Computed values

(100)-oriented Si0.5Ge0.5 with a 2×1 surface whose dimer atoms each carry one Cl, etch step (*Ge)2(*GeCl)SiCl + HCl(g) → (*Ge)(*GeCl)SiCl2 + *GeH (HCl breaking the Si-Ge back bond), at the Si that starts bonded to Cl at 2.04, Ge at 2.38, Ge at 2.39 and Ge at 2.46 Å, whose 2.38 Å bond breaks, 1.22 nm² cell by transition-state theory on RPBE//r²SCAN+rVV10 (remark: r2SCAN+rVV10 missed its lab check on barriers; one random arrangement of the alloy) => log base 10 of the number of barrier crossings per second per open site from the gas at 25 °C and 1 Torr -35.5, log base 10 of the number of barrier crossings per second per open site from the gas at 250 °C and 1 Torr -19.0, log base 10 of the number of barrier crossings per second per open site from the gas at 600 °C and 1 Torr -10.2
TaBr5···CH3OH precursor complex on the gas-phase protolysis pathway to Ta(CH3O)Br4 + HBr, singlet by ωB97M-V//ωB97X-D3(BJ) (remark: not checked against measurements) => 298 K enthalpy referenced to the isolated reactants -87.0 kJ mol⁻¹
bare Si(100), with buckled dimers (p(2×2)), reaction InMe3 → InMe2* + Me* (dissociative adsorption), 1.18 nm² cell by r²SCAN+rVV10 => length of the new indium–silicon bond in the reaction product 2.58 Å, length of the new carbon–silicon bond in the reaction product 1.89 Å
a-InGaZnO4 (cooling rate 270 K/ps), 24 In atoms, defect-free, quenched sample 3 by LAK on r²SCAN geometries (remark: such values missed their lab check, which had only other elements; a learned potential made the glass) => overall mean magnitude of the ¹¹⁵In NMR quadrupolar coupling C_Q 219 MHz, mean indium-115 quadrupolar coupling magnitude C_Q for the 12 atoms with 5 oxygen nearest neighbours 245 MHz, mean indium-115 quadrupolar coupling magnitude C_Q for the 12 atoms with 6 oxygen nearest neighbours 193 MHz
H_ad on Cp/Ru(0001) with a Cp surface density of 2.5 nm⁻², 1.59 nm² cell by RPBE//rev-vdW-DF2 (remark: the same calculation in rev-vdW-DF2 missed its lab check on clean surfaces) => E_form (ref. H2(g)) -0.53 eV
an isolated pair of neutral Mg and Cl atoms, lowest electronic state found, spin-unrestricted by scalar-relativistic r²SCAN => expectation value of S² at a separation of 0.125 Å 0.75, expectation value of S² at a separation of 0.15 Å 0.75, expectation value of S² at a separation of 0.2 Å 0.75, expectation value of S² at a separation of 0.25 Å 0.75, expectation value of S² at a separation of 0.3 Å 3.75, expectation value of S² at a separation of 0.35 Å 3.76
α-cristobalite SiO2(101) with 4.9 single silanols per nm², reaction O-SiH2(NEt2)* + NH2 → O-SiH2(NEtCHMe)* + NH3 (hydrogen abstraction by a radical; following O-H* + SiH2(NEt2)2 → O-SiH2(NEt2)* + HNEt2; the grafted Si is bonded to one O of the surface), 1.63 nm² cell by HSE06-D3(BJ)//r²SCAN+rVV10 with a CCSD(T) cluster correction (remark: not checked against measurements) => overall reaction energy ΔE (isolated reactants → isolated products) -0.57 eV, reaction energy from isolated reactants to adsorbed products (before desorption) -0.70 eV, energy required to desorb the gaseous product 0.13 eV
gas-phase dissociative ionization e⁻ + AlEtCl2 → AlCl2 + C2H5⁺ + 2 e⁻ by PBE0-D3(BJ)//ωB97X-D3(BJ) (remark: not checked against measurements) => 0 K thermochemical threshold energy 11.34 eV
Al(CH3CH(CH2)CH3)2Cp adsorbed on Al-terminated Al3Ti(110) by rev-vdW-DF2 => ΔZPE_ads 0.01 eV, net Bader charge of the adsorbate -0.09 e, adsorption-induced work function shift Δφ for a surface area of 1.87 nm² per adsorbate -0.61 eV, highest harmonic vibrational frequency of the adsorbate 3134 cm-1
V_Te + V_Te (adjacent, same plane) in freestanding 1L WTe2 (2H phase) by r²SCAN+rVV10 (remark: such values missed their lab check) => E(0/+) - E_VBM -0.15 eV, E_CBM - E(0/+) 1.33 eV, vacuum-aligned ε(+1/0) -5.03 eV, E(-/0) - E_VBM 0.63 eV, E_CBM - E(-/0) 0.55 eV, vacuum-aligned ε(0/-1) -4.25 eV
MnP-type NiSi(010) / 4 atomic planes of rock-salt TiN(001) / MnP-type NiSi(010) junction, listed from the bottom up, matched at 5:16:5 surface cells, strained by up to 3%, each crystal's close-packed rows turned from the last one's by 3° then 3° by DFT-r2SCAN (remark: this method missed its lab check; an idealized interface; a lower structure may exist) => work of adhesion (between the lower NiSi and the TiN) 1.24 J/m², work of adhesion between TiN and upper NiSi 1.30 J/m2
W(NtBu)2(NMe2)2 adsorbed on fluorinated β-Ga2O3(010), with 2.9 terminal F and 8.7 bridging F per nm², coverage 0.49 per nm², intact by r²SCAN+rVV10 (remark: not checked against measurements; the surface is metastable, as it has a lower form) => adsorption energy E_ads (negative = exothermic) -3.27 eV
gas-phase reaction VF4 + H2O → VF3(OH) + HF by PBE0-D3(BJ) (remark: not checked against measurements; the saddle lies below the separated products; the barrier from the reactants' complex may be much higher) => HTS − ΣH(separated reactants) at 298 K, one step 17.6 kJ mol⁻¹, entropy change from separated reactants to the transition state of one step (298 K, 1 bar) -152 J/(mol K)
amorphous Al2O3 film surface with an areal OH density of 7.2/nm², MoO2Cl2 adsorbed on a full inhibitor layer of chlorotrimethylsilane (bound by SiMe3Cl + H* → SiC3H9* + HCl; 2.7 per nm²), less one molecule per cell,, 1.11 nm² cell by optB88-vdW//r²SCAN+rVV10 (remark: not checked against measurements; one patch of a glass that a learned potential made; the slab has a lower form) => non-dissociative adsorption energy (negative if bound) -1.17 eV
TaNF4* + H* → TaNF3* + HF* on the N-terminated ε-TaN(10-11) surface by optB88-vdW//rev-vdW-DF2 (remark: the same calculation in rev-vdW-DF2 missed its lab check; a lower path, on which other bonds change too, may exist; a much lower path may exist; a reactant or product has no intact minimum) => activation barrier from reactants adsorbed at infinite separation 2.55 eV
a-Al2O3 on a-InGa3Zn2O8, Ga atom (bonded to 4 O at 1.86 to 1.93 Å; 2.0 Å from the defect's centre; 0.9 Å into the amorphous Al2O3 from the interface) at an O vacancy with added 2 H (charge +2; 0.9 Å into the amorphous InGa3Zn2O8 from the interface) in a stack by r²SCAN ΔSCF on HSE06 geometries (remark: atoms' shifts narrowly missed their lab check; one small model of the interface; includes a wider rearrangement of the stack) => defect-induced shift in the Ga 2p binding energy of the same atom 0.29 eV
the reaction BH2OH* → BH2* + OH* on W(110) by harmonic transition-state theory on optB88-vdW//rev-vdW-DF2 (remark: the same calculation in rev-vdW-DF2 missed its lab check on barriers) => decadic logarithm of the forward rate coefficient in s⁻¹ at 200 °C 6.9, decadic logarithm of the forward rate coefficient in s⁻¹ at 300 °C 8.1, decadic logarithm of the forward rate coefficient in s⁻¹ at 400 °C 8.9, log10 of the site-normalized backward rate constant in s⁻¹ at unit coverages, 300 °C 5.3, common logarithm of the reaction probability per molecule striking the surface from the gas at 300 °C 0.0
rutile TiO2 supercell (12 formula units) with 2 Mg and 4 Ta substituting for Ti atoms, lowest arrangement found, stress-free, space group Cmmm, the ideal rutile cell's axes a ≤ b by PBEsol on r²SCAN+rVV10 geometries (remark: not checked against measurements) => average Born effective charge of Ti along the a axis 5.66 e, mean Born effective charge Z*bb of Ti 5.66 e, average Born effective charge of Ti along the c axis 7.32 e, average Born effective charge of Mg along the a axis 2.25 e, mean Born effective charge Z*bb of Mg 2.25 e, average Born effective charge of Mg along the c axis 2.59 e
the gas-phase oxidative addition PtCl2(CO)2 + CH3OH → PtH(CH3O)Cl2(CO)2 by ωB97X-D3(BJ) => S(TS) − S(separated reactants) at 298 K and 1 bar on the singlet spin surface -159.3 J/(mol K), ΔE_ZPE (singlet TS minus separated reactants) -7.1 kJ mol⁻¹
monoclinic hafnium oxide in P21/c, monoclinic, Mo interstitial defect, charge -1, spin 1/2, about C1 symmetry, nucleus: Mo with 5 O at 2.12 to 2.36 Å and 3 Hf at 2.53 to 2.82 Å, part of the defect and with the most spin by DD-PBE0 on HSE06 geometries => atomic spin population (Voronoi partitioning) 0.892 electrons
germanium (Ge) in Fd-3m, cubic, Cu interstitial at the (111) coherent twin boundary, charge +1, relative to its lowest site in the bulk by PBEsol on rescaled r²SCAN geometries (VASP) (remark: not checked against measurements) => segregation energy at a site with 6 germanium neighbours, 1.6 Å from the fault centre -0.069 eV
the gas-phase dissociative ionization e⁻ + Ni(CO)2(py) → Ni(CO)(py) + CO⁺ + 2 e⁻, py: pyridine by ωB97M-V//ωB97X-D3(BJ) (remark: not checked against measurements) => 0 K thermochemical threshold energy 15.26 eV
surface reaction RhCl(CO)2_ads → Rh(CO)2_ads + Cl_ads on Rh(111) with 6.0 × 10¹⁴ cm⁻² of preadsorbed NH, 1.01 nm² cell by harmonic transition-state theory on rev-vdW-DF2 (remark: this method missed its lab check on clean surfaces' barriers; the layer rearranges into a higher form than its reference, and a lower one may exist; the barrier may be too high, as the path starts above the reactants' lowest state; the saddle has no imaginary mode on a rigid slab; may be too fast, as any rise to the separated fragments isn't counted) => decadic logarithm of the forward rate coefficient in s⁻¹ at 200 °C 6.2, decadic logarithm of the forward rate coefficient in s⁻¹ at 300 °C 7.5, decadic logarithm of the forward rate coefficient in s⁻¹ at 400 °C 8.4
Al(111) slab with a single Ag-for-Al substitution at 4.7 Å depth by RPBE on rescaled rev-vdW-DF2 geometries (remark: the same calculation in rev-vdW-DF2 missed its lab check on pure metals) => formation energy of substitutional Ag on the Al site (referenced to the elemental solids) 0.16 eV
a Si dangling bond (backed by three O) near the interface of SiO2 on the polar faces of 4H-SiC, 4.6 Å into the amorphous SiO2 from interface 1, the Si face, (0001), of 4H-SiC against SiO2, total charge 0, reaction: Si• + H2 → Si-H + H by r²SCAN + transition-state theory with a kT/h prefactor (remark: one path at one site in one model; the same calculation in HSE06 missed its lab check) => order of magnitude, log10(k/s⁻¹), of the forward rate with zero-point vibrational energy correction at 125 °C 8.6, order of magnitude, log10(k/s⁻¹), of the forward rate with zero-point vibrational energy correction at 400 °C 10.6
gas-phase oxidative addition Ru(C2H5)Cp(CO) + CH4 → RuH(C2H5)(CH3)Cp(CO) by ωB97M-V//ωB97X-D3(BJ) (remark: this method missed its lab check on activation energies; a lower saddle may exist) => H(TS) − ΣH(isolated starting reactants) at 298 K for step 2 of 2 on the singlet path 71.3 kJ mol⁻¹
interstitial O in a stack of amorphous Al2O3 between Pt(111) electrodes, 3.9 Å inside the electrode from interface 1, 9.9×10¹³ per cm² by DFT-r2SCAN (remark: one site in one model; includes a wider rearrangement of the stack; another form of the defect shifts it differently; only its sign was checked against measurements) => change in the barrier to electrons at the gate electrode (positive when the effective work function goes up) 0.11 eV
gas-phase ion-pair formation e⁻ + SnCl2(NEtMe) → SnCl2⁻ + NEtMe⁺ (rearranged) + e⁻ by PBE0-D3(BJ)//ωB97X-D3(BJ) (remark: not checked against measurements) => 0 K thermochemical threshold energy 4.71 eV
BiK2Sn in Pbcm, orthorhombic, r2SCAN structure, axes c < a < b by DFT-r2SCAN (remark: without dispersion, so weakly bound layers or chains may lie too far apart) => resistivity–mean free path product for transport along a, constant-λ approximation 648 ×10⁻¹⁶ Ω m², resistivity–mean free path product for transport along b, constant-λ approximation 417 ×10⁻¹⁶ Ω m², ρλ along the c axis at constant λ 31.0 ×10⁻¹⁶ Ω m², ρ0λ from the directionally averaged conductivity in the constant-mean-free-path approximation 82.9 ×10⁻¹⁶ Ω m²
reaction Al(Me-amd)(CH3)* → Al(Me-amd)* + CH3* on Al-terminated θ-CuAl2(001), Me-amd: N,N'-dimethylacetamidinate by harmonic transition-state theory on r²SCAN+rVV10//rev-vdW-DF2 (remark: the same calculation in rev-vdW-DF2 missed its lab check on barriers; the barrier may be too low, as DFT didn't follow the whole path) => decadic logarithm of the forward rate coefficient in s⁻¹ at 200 °C 3.4, decadic logarithm of the forward rate coefficient in s⁻¹ at 300 °C 5.6, decadic logarithm of the forward rate coefficient in s⁻¹ at 400 °C 7.1, log10 of the site-normalized backward rate constant in s⁻¹ at unit coverages, 300 °C 8.9
calcium-doped Hf0.5Zr0.5O2, antipolar orthorhombic phase (Pbca), 3.12% of cation sites doped, 1.56% of oxygen sites vacant as compensation, clamped to the polar phase's (111) plane at -1% biaxial strain, in its own lowest orientation, one quasi-random Zr16Hf15CaO63 cell by HSE06 on r²SCAN+rVV10 geometries (remark: not checked against measurements) => highest occupied level relative to that of the polar Pca2_1 film, aligned at the anions -0.13 eV, conduction-band-minimum shift from the polar Pca21 film's value, anion-aligned 0.18 eV
free-standing (100) slab of antipolar orthorhombic (Pbca) ZrO2 with 6 cation layers, indexed on a 10.1 × 5.3 × 5.1 Å cell, in-plane lattice relaxed, with areas as cut, bare by r²SCAN+rVV10 (remark: not checked against measurements) => cation-plane spacing d(1–2), numbered from the outermost plane, mean of top and bottom 2.267 Å, cation-plane spacing d(2–3), numbered from the outermost plane, mean of top and bottom 2.712 Å, cation-plane spacing d(3–4), numbered from the outermost plane, mean of top and bottom 2.314 Å